DFT results

| Formula | Functional | Remark | Result |
|---|---|---|---|
| gas-phase reaction [Cu(NH2)]2 → 2 Cu(NH2) | ωB97M-V//PBE0-D3(BJ) | not checked against measurements | Δ_dissH(298 K) 240.2 kJ mol⁻¹; free energy change ΔG for the reaction at 298 K, 1 bar 187 kJ mol⁻¹; free energy change ΔG for the reaction at 500 K, 1 bar 151 kJ mol⁻¹; free energy change ΔG for the reaction at 700 K, 1 bar 117 kJ mol⁻¹ |
| gas-phase reaction [InH2(NH2)]2 → 2 InH2(NH2) | PBE0-D3(BJ) | not checked against measurements | Δ_dissH(298 K) 204.8 kJ mol⁻¹; reaction entropy ΔSr (298 K, 1 bar) 197 J/(mol K) |